amorphous 4:2:3 indium-gallium-zinc oxide, Ga atom (bonded to 4 O; 2.52 Å from the defect) at interstitial H (charge -1; as H on metal; nearest metals Zn at 1.7 Å, In at 2.0 Å, Ga at 2.5 Å, Zn at 3.0 Å and In at 3.1 Å) by DFT (r2SCAN) (remark: not checked against measurements; a learned potential made the glass; usually not the lowest form at this charge; includes a lasting rearrangement of the glass; without the cell's charged background, about 0.2 eV higher per unit of positive charge; with the core hole its sign may differ) -> initial-state Ga 1s binding-energy shift (relative to its element's mean in the defect-free film) 0.12 eV, initial-state Ga 1s binding-energy shift (relative to the same atom without the defect) -0.17 eV
clean Si(100)-p(2×2) with buckled dimers, Si atom (bonded to 3 C and Cl) of intact adsorbed SiMe3Cl, coverage 0.85 per nm² by r²SCAN ΔSCF on r²SCAN+rVV10 geometries (remark: its lab check passed, but had no case like this; at best metastable, as a reacted form is lower) -> initial-state part of the Si 2p3/2 shift (relative to the substrate's own line) 1.17 eV